{"compound": "ordered Mg0.75Zn0.25O", "space_group": "Pmmm", "method": "r2SCAN shifted to the HSE06 gap", "refractive index at 589 nm for light polarized along a": 1.79, "refractive index along the b axis at 589 nm": 1.80, "RI at 589 nm (along c)": 1.79}
{"compound": "Na2LiUS4", "space_group": "P2/m", "method": "r2SCAN shifted to the HSE06 gap", "n(589 nm) at 48° from c": 2.19, "refractive index along the b axis at 589 nm": 2.41, "n (λ = 589 nm, E at 30° to a)": 2.53}